DFT results

| Compound | Case | Functional | Remark | Mean cation–NH bond distance for 4-fold coordinated NH at the surface [angstrom] | Average Bader charge per surface NH group with 4 cation neighbors [e] | Mean cation–NH₂ bond distance for 2-fold coordinated NH₂ at the surface [angstrom] | Average Bader charge per surface NH₂ group with 2 cation neighbors [e] | Average net Bader charge of surface NH₃ not coordinated to any cation [e] | Mean d(M–O_4c) at the surface [angstrom] |
|---|---|---|---|---|---|---|---|---|---|
| substrate-free film of 10 cation planes cut parallel to (110) from a halite-type AlN crystal (Fm-3m) | 2×2 cell, with 5 H2O taken up on each face per 46 Å² cell | r²SCAN+rVV10 | not checked against measurements | 2.01 | -1.63 | 1.95 | -0.81 | 0.02 | 1.95 |